Zr3Mo3N4 (R32), V_N^0 defect (site 2 of 2), 40-atom cell, from the pure elements by MS-PBEl (remark: doubtful: it includes the strain energy of another functional's geometry) -> energy of formation 2.20 eV
RbLi2F3 (100) (I4/mmm), 7.7 Å film by DFT-r2SCAN -> surface formation energy 0.48 J/m^2
Zr2Pt2Ga (C2/c) by HSE12 -> calculated electronic band gap 0.00 eV
PtPdSn4 (P4/mmm), Au_Pt defect, 1 in 4 by r²SCAN+D3(BJ) (remark: doubtful: it includes the strain energy of another functional's geometry) -> substitution energy 1.24 eV
Be3HgS4 (P-43m) by DD-r²SCANH -> calculated electronic band gap 3.83 eV
ordered Mg2Si0.25Ge0.75 (Pm-3m), Sb_Ge defect, 1 in 6 by DFT-r2SCAN -> a 6.395 Å, average distance from the dopant site to its 8 nearest neighbors 2.912 Å, relative change in volume per atom 2.290 %
CaNb2Pt2 (Fmmm) by DFT-HSE06 -> calculated electronic band gap 0.00 eV
DyFe4Cu3O12 (Im-3), neutral Fe vacancy, 40-atom cell, from the pure elements by DFT-PBEsol -> energy of formation 3.59 eV
Ba2PtInO6 (Fm-3m), V_O^0 defect, 30-atom cell by DFT-PBEsol -> density of states within about 0.4 eV of the Fermi energy 0.555 states/eV per atom
AgCd2AlSe4 (I-42m) by PET-MAD-S 1.6 (machine-learned potential) -> bulk modulus B 51 GPa
ordered In0.8Ga0.2P (I-4) by PBE0 -> calculated largest energy gap near the Fermi level 2.186 eV, calculated occupied-unoccupied gap 2.186 eV [observed: In0.8Ga0.2P (alloy, F-43m): band gap 1.54 eV (single crystal, 300 K, direct, absorption)]
Fr2WBr6 (111) (Fm-3m), 18.5 Å film by DFT-PBEsol -> work function Φ 4.00 eV
Rb2PdF3Cl (110) (Amm2), 8.9 Å film by r²SCAN+SOC -> EA 3.08 eV
Sr4Pd5Zn3 (P-6m2), Hg substituting for Zn (site 2 of 2), 1 in 9 by DFT-HSE06 -> density of states within about 0.4 eV of the Fermi energy 0.311 states/eV per atom
V2Ni9Ga (P4/mmm) by PBEsol+DMFT -> maximum PM-phase persistent d-shell moment 0.469 μB, largest equal-time local magnetic moment of any d shell 1.918 μB
ordered Cd0.6Hg0.4S0.2Te0.8 (11-20) (R3m), 6.8 Å film by DFT-HSE06 -> average distance from each atom to its closest neighbor 2.704 Å, height difference between the highest and lowest nuclei in the film 5.057 Å, min. internuclear distance 2.482 Å
Ti4VO8 (C2/m), v_Ti^0 defect (site 3 of 3), 26-atom cell, from the pure elements by DFT-r2SCAN -> energy of formation 3.70 eV
MgVN2 (11-20) (R-3m), 8.7 Å film by r²SCAN+D3(BJ)-ATM -> work function Φ 3.34 eV
SrTa2O6 (P-31m), (10-11) surface, 10.4 Å film by r²SCAN+rVV10 -> EA 2.61 eV
Cs3F2Cl (10-10) (P-3m1), 11.4 Å film by PBEsol+D3(BJ) (remark: doubtful: it includes the strain energy of another functional's geometry) -> surface formation energy 0.47 J/m^2
CaMg14Zr (P4/mmm) by r²SCAN+SOC -> density of states within about 0.4 eV of the Fermi energy 0.542 states/eV per atom
B4P2AsSb (Cm) by DFT-HSE06 -> a 11.14 Å, length of lattice vector b 3.358 Å, unit-cell edge length c 5.847 Å, mass per unit volume 4.653 g/cm³, average distance from each atom to its closest neighbor 2.000 Å, conventional-cell β 99.90 degrees
ordered Mg0.5Zn0.5Sc (110) (Fm-3m), 7.3 Å film by PET-OMAD-S (machine-learned potential) -> surface formation energy 1.11 J/m^2
Ti2Mo5 (R-3m), vanadium substitutional on Mo (site 2 of 3), 1 in 20 by SevenNet-0 (machine-learned potential) -> substitution energy 0.20 eV
ordered In0.4Al0.6N (100) (C2), 3.6 Å film by DFT-HSE06 -> EA 4.09 eV
KCuS (P63/mmc), V_K^0 defect, 24-atom cell by DFT-HSE06 -> calculated largest energy gap near the Fermi level 1.560 eV, calculated occupied-unoccupied gap 0.000 eV, maximum spin magnetic moment on a single atom 0.066 μB
CsSc2F7 (Cmmm), F_i^0 defect, 30-atom cell by DFT-PBEsol -> calculated largest energy gap near the Fermi level 4.689 eV, calculated occupied-unoccupied gap 1.058 eV
Sc3AsS2 (P-3m1), (10-10) surface, 9.6 Å film by DFT-HSE06 (remark: doubtful: it includes the strain energy of another functional's geometry) -> surface formation energy 1.17 J/m^2
Mg2Pb3S3Se2 (R3m), (11-20) surface, 8.1 Å film by rVV10 (remark: doubtful: it includes the strain energy of another functional's geometry) -> surface formation energy 0.50 J/m^2
Au2CuIn (100) (I4/mmm), 4.2 Å film by DFT-PBEsol -> calculated electronic band gap 0.00 eV
RuRh2Ga3 (101) (P4/mmm), 8.5 Å film by MS1 -> work function Φ 4.20 eV
ordered Cd0.4Hg0.6S0.6Se0.4 (Imm2), Li_i^0 defect, 30-atom cell by DFT-r2SCAN -> maximum host-atom displacement Δr_max 0.208 Å